{"formula": "amorphous In-Ga oxide (In:Ga = 3:1)", "case": "O atom (bonded to 4 In; 3.71 Å from the defect) at an O vacancy holding one H (charge +1; as H on metal; the missing O was bonded to 3 In and 1 Ga; nearest metals Ga at 1.7 Å, In at 2.2 Å, In at 2.5 Å, Ga at 3.3 Å and In at 3.4 Å)", "xc": "HSE06 on r²SCAN geometries", "remark": "such values missed their lab check; a learned potential made the glass", "¹⁷O quadrupole coupling constant (C_Q) [MHz]": -2.64}
{"formula": "amorphous In-Ga-Zn-O (In:Ga:Zn = 1:2:1)", "case": "O atom (bonded to 1 In, 1 Ga and 1 Zn; 2.41 Å from the defect) at an O vacancy holding two H (charge +2; as one H on metal and a hydroxyl; the missing O was bonded to 2 In, 1 Ga and 1 Zn; nearest metals Zn at 2.0 Å, Ga at 2.1 Å, In at 2.5 Å, In at 2.9 Å and Ga at 3.2 Å)", "xc": "HSE06 on r²SCAN geometries", "remark": "such values missed their lab check; a learned potential made the glass", "¹⁷O quadrupole coupling constant (C_Q) [MHz]": 5.75}
{"formula": "gallium zinc oxide (amorphous, 2 Ga per 1 Zn)", "case": "O atom (bonded to 1 Ga and 2 Zn at 1.83 to 1.93 Å), quenched sample no. 2, free of defects", "xc": "r²SCAN with semicore states", "remark": "such values missed their lab check; a learned potential made the glass", "¹⁷O quadrupole coupling constant (C_Q) [MHz]": 5.79}
{"formula": "a-InGaZnO4 model prepared by cooling at 270 K/ps", "case": "O atom (bonded to 1 In, 1 Ga and 1 Zn; 3.08 Å from the defect) at an O vacancy holding one H (charge +1; as H on metal; the missing O was bonded to 1 In, 1 Ga and 2 Zn; nearest metals Ga at 1.9 Å, In at 2.2 Å, Zn at 2.3 Å, Zn at 2.5 Å and Zn at 3.6 Å)", "xc": "HSE06 on r²SCAN geometries", "remark": "such values missed their lab check; a learned potential made the glass; includes a lasting rearrangement of the glass; the sign means little, as η is near 1", "¹⁷O quadrupole coupling constant (C_Q) [MHz]": 3.98}
{"formula": "non-crystalline Ga2O3", "case": "O atom (bonded to 3 Ga; 3.04 Å from the defect) at an O vacancy (charge 0; the missing O was bonded to 3 Ga; nearest metals Ga at 1.5 Å, Ga at 1.7 Å, Ga at 2.0 Å, Ga at 2.8 Å and Ga at 3.1 Å)", "xc": "DFT-r2SCAN", "remark": "such values missed their lab check; a learned potential made the glass", "¹⁷O quadrupole coupling constant (C_Q) [MHz]": 6.07, "quadrupolar asymmetry": 0.16}
{"formula": "amorphous In-Ga-Zn oxide (In:Ga:Zn = 4:1:1)", "case": "O atom (bonded to 3 In and 1 Zn at 1.90 to 2.38 Å), defect-free, quenched sample 4", "xc": "HSE06 on r²SCAN geometries", "remark": "such values missed their lab check; a learned potential made the glass", "¹⁷O quadrupole coupling constant (C_Q) [MHz]": -3.11}
{"formula": "non-crystalline In2O3", "case": "O atom (bonded to 4 In; 3.04 Å from the defect) at an O vacancy (charge 0; the missing O was bonded to 3 In; nearest metals In at 1.7 Å, In at 2.1 Å, In at 2.3 Å, In at 3.3 Å and In at 4.0 Å)", "xc": "HSE06 on r²SCAN geometries", "remark": "such values missed their lab check; a learned potential made the glass; the structure isn't a minimum in HSE06; it may ionize in a larger cell", "¹⁷O quadrupole coupling constant (C_Q) [MHz]": -1.53}
{"formula": "amorphous In-Ga-Zn oxide (In:Ga:Zn = 4:2:3)", "case": "O atom (bonded to 2 In, 1 Ga and 1 Zn; 3.25 Å from the defect) at an O vacancy holding one H (charge -1; as H on metal; the missing O was bonded to 1 In, 1 Ga and 2 Zn; nearest metals Zn at 1.6 Å, In at 2.0 Å, In at 2.2 Å, Zn at 2.3 Å and Ga at 3.0 Å)", "xc": "LAK on r²SCAN geometries", "remark": "such values missed their lab check; a learned potential made the glass; it may ionize in a larger cell; metals trap two of the electrons, and in HSE06 such forms are almost never as stable as charge +1", "¹⁷O quadrupole coupling constant (C_Q) [MHz]": -2.65}
{"formula": "indium gallium oxide (amorphous, 1 In per 5 Ga)", "case": "O atom (bonded to 3 Ga at 1.85 to 2.03 Å), quenched sample no. 1, free of defects", "xc": "LAK on r²SCAN geometries", "remark": "such values missed their lab check; a learned potential made the glass", "¹⁷O quadrupole coupling constant (C_Q) [MHz]": 3.11}
{"formula": "indium zinc oxide (amorphous, 1 In per 1 Zn)", "case": "O atom (bonded to 1 In and 3 Zn; 2.62 Å from the defect) at an O vacancy holding two H (charge +2; as one H on metal and a hydroxyl; the missing O was bonded to 3 In and 1 Zn; nearest metals Zn at 1.9 Å, In at 2.2 Å, In at 2.2 Å, In at 2.7 Å and Zn at 3.3 Å)", "xc": "DFT-r2SCAN", "remark": "such values missed their lab check; a learned potential made the glass; the structure isn't a minimum in HSE06", "¹⁷O quadrupole coupling constant (C_Q) [MHz]": -2.29, "quadrupolar asymmetry": 0.54}
{"formula": "amorphous In-Ga-Zn-O (In:Ga:Zn = 5:1:6)", "case": "O atom (bonded to 1 In and 3 Zn; 3.23 Å from the defect) at an O vacancy (charge 0; the missing O was bonded to 2 In and 1 Ga; nearest metals Ga at 1.5 Å, In at 1.8 Å, Zn at 3.2 Å, In at 3.3 Å and Zn at 3.4 Å)", "xc": "HSE06 on r²SCAN geometries", "remark": "such values missed their lab check; a learned potential made the glass; includes a lasting rearrangement of the glass", "¹⁷O quadrupole coupling constant (C_Q) [MHz]": 2.98}
{"formula": "amorphous In-Ga-Zn-O (In:Ga:Zn = 2:3:1)", "case": "O atom (bonded to 1 In and 2 Ga; 2.68 Å from the defect) at an O vacancy holding one H (charge -1; as H on metal; the missing O was bonded to 1 In and 2 Ga; nearest metals Ga at 1.6 Å, Ga at 2.2 Å, In at 2.5 Å, Ga at 2.7 Å and Ga at 3.5 Å)", "xc": "DFT-r2SCAN", "remark": "such values missed their lab check; a learned potential made the glass; it may ionize in a larger cell; metals trap two of the electrons, and in HSE06 such forms are almost never as stable as charge +1", "¹⁷O quadrupole coupling constant (C_Q) [MHz]": 5.74, "quadrupolar asymmetry": 0.31}
{"formula": "amorphous Ga-Zn oxide (Ga:Zn = 5:1)", "case": "O atom (bonded to 3 Ga; 3.95 Å from the defect) at an O vacancy (charge 0; the missing O was bonded to 3 Ga; nearest metals Ga at 1.6 Å, Ga at 1.6 Å, Ga at 2.3 Å, Ga at 3.3 Å and Ga at 3.7 Å)", "xc": "DFT-r2SCAN", "remark": "such values missed their lab check; a learned potential made the glass", "¹⁷O quadrupole coupling constant (C_Q) [MHz]": 5.64, "quadrupolar asymmetry": 0.23}
{"formula": "amorphous In-Ga-Zn-O (In:Ga:Zn = 3:2:1)", "case": "O atom (bonded to 1 In and 2 Ga; 2.62 Å from the defect) at an O vacancy holding one H (charge +1; as H on metal; the missing O was bonded to 2 In and 2 Ga; nearest metals In at 2.0 Å, Ga at 2.3 Å, In at 2.3 Å, Ga at 2.4 Å and In at 2.9 Å)", "xc": "HSE06 on r²SCAN geometries", "remark": "such values missed their lab check; a learned potential made the glass", "¹⁷O quadrupole coupling constant (C_Q) [MHz]": 4.02}
{"formula": "amorphous In-Ga-Zn oxide (In:Ga:Zn = 3:1:2)", "case": "O atom (bonded to 2 In, 1 Ga and 1 Zn at 1.82 to 2.29 Å), defect-free, quenched sample 6", "xc": "LAK on r²SCAN geometries", "remark": "such values missed their lab check; a learned potential made the glass", "¹⁷O quadrupole coupling constant (C_Q) [MHz]": 3.33}
{"formula": "amorphous In-Ga-Zn oxide (In:Ga:Zn = 2:1:1)", "case": "O atom (bonded to 1 In and 3 Zn; to 1 In, 1 Ga and 2 Zn without the defect; 2.88 Å from the defect) at an O vacancy holding one H (charge -1; as H on metal; the missing O was bonded to 1 In, 1 Ga and 1 Zn; nearest metals Zn at 1.9 Å, In at 2.2 Å, Ga at 2.4 Å, Ga at 3.0 Å and Ga at 3.4 Å)", "xc": "LAK on r²SCAN geometries", "remark": "such values missed their lab check; a learned potential made the glass; metals trap two of the electrons, and in HSE06 such forms are almost never as stable as charge +1; includes a lasting rearrangement of the glass", "¹⁷O quadrupole coupling constant (C_Q) [MHz]": 3.89}
{"formula": "indium zinc oxide (amorphous, 2 In per 1 Zn)", "case": "O atom (bonded to 3 In and 1 Zn at 2.10 to 2.23 Å), quenched sample no. 2, free of defects", "xc": "HSE06 on r²SCAN geometries", "remark": "such values missed their lab check; a learned potential made the glass", "¹⁷O quadrupole coupling constant (C_Q) [MHz]": 3.11}
{"formula": "indium zinc oxide (amorphous, 1 In per 5 Zn)", "case": "O atom (bonded to 1 In and 3 Zn; 2.34 Å from the defect) at interstitial H (charge -1; as a hydroxyl; nearest metals Zn at 2.4 Å, Zn at 2.5 Å, Zn at 2.5 Å, Zn at 2.5 Å and Zn at 2.6 Å)", "xc": "LAK on r²SCAN geometries", "remark": "such values missed their lab check; a learned potential made the glass; it may ionize in a larger cell; metals trap two of the electrons, and in HSE06 such forms are almost never as stable as charge +1", "¹⁷O quadrupole coupling constant (C_Q) [MHz]": 2.09}
{"formula": "amorphous In-Ga-Zn-O (In:Ga:Zn = 1:1:2)", "case": "O atom (bonded to 1 In and 3 Zn at 1.91 to 2.26 Å), quenched sample no. 5, free of defects", "xc": "LAK on r²SCAN geometries", "remark": "such values missed their lab check; a learned potential made the glass", "¹⁷O quadrupole coupling constant (C_Q) [MHz]": 2.15}
{"formula": "indium gallium oxide (amorphous, 1 In per 1 Ga)", "case": "O atom (bonded to 2 In and 1 Ga at 1.89 to 2.19 Å), quenched sample no. 1, free of defects", "xc": "DFT-r2SCAN", "remark": "such values missed their lab check; a learned potential made the glass", "¹⁷O quadrupole coupling constant (C_Q) [MHz]": 5.06, "quadrupolar asymmetry": 0.63}
{"formula": "amorphous In-Ga-Zn-O (In:Ga:Zn = 5:1:3)", "case": "O atom (bonded to 2 In and 2 Zn; 3.87 Å from the defect) at interstitial H (charge -1; as H on metal; nearest metals In at 1.9 Å, In at 1.9 Å, In at 2.5 Å, In at 2.8 Å and Zn at 3.3 Å)", "xc": "HSE06 on r²SCAN geometries", "remark": "such values missed their lab check; a learned potential made the glass; usually not the lowest form at this charge", "¹⁷O quadrupole coupling constant (C_Q) [MHz]": 2.23}
{"formula": "amorphous In-Ga-Zn oxide (In:Ga:Zn = 1:3:6)", "case": "O atom (bonded to 4 Zn; 3.80 Å from the defect) at interstitial H (charge -1; as H on metal; nearest metals Zn at 1.7 Å, Zn at 1.7 Å, Ga at 2.6 Å, Zn at 2.7 Å and Ga at 3.0 Å)", "xc": "LAK on r²SCAN geometries", "remark": "such values missed their lab check; a learned potential made the glass; usually not the lowest form at this charge", "¹⁷O quadrupole coupling constant (C_Q) [MHz]": 2.93}
{"formula": "amorphous In-Ga-Zn oxide (In:Ga:Zn = 2:1:2)", "case": "O atom (bonded to 2 In and 2 Zn; 2.70 Å from the defect) at an O vacancy (charge 0; the missing O was bonded to 3 In; nearest metals In at 1.8 Å, In at 1.9 Å, In at 2.5 Å, In at 3.2 Å and Zn at 3.5 Å)", "xc": "HSE06 on r²SCAN geometries", "remark": "such values missed their lab check; a learned potential made the glass", "¹⁷O quadrupole coupling constant (C_Q) [MHz]": -1.99}
{"formula": "amorphous In-Ga-Zn-O (In:Ga:Zn = 3:1:1)", "case": "O atom (bonded to 2 In and 1 Zn; 3.21 Å from the defect) at an O vacancy (charge +2; the missing O was bonded to 2 In and 2 Zn; nearest metals Zn at 2.2 Å, In at 2.4 Å, In at 2.5 Å, Zn at 2.7 Å and Ga at 3.4 Å)", "xc": "HSE06 on r²SCAN geometries", "remark": "such values missed their lab check; a learned potential made the glass", "¹⁷O quadrupole coupling constant (C_Q) [MHz]": 4.44}
{"formula": "amorphous In-Ga-Zn-O (In:Ga:Zn = 1:3:2)", "case": "O atom (bonded to 1 In and 2 Ga; 3.45 Å from the defect) at an O vacancy (charge 0; the missing O was bonded to 1 In, 1 Ga and 1 Zn; nearest metals Ga at 1.4 Å, Zn at 1.6 Å, In at 2.4 Å, Ga at 3.1 Å and In at 3.4 Å)", "xc": "LAK on r²SCAN geometries", "remark": "such values missed their lab check; a learned potential made the glass", "¹⁷O quadrupole coupling constant (C_Q) [MHz]": -4.73}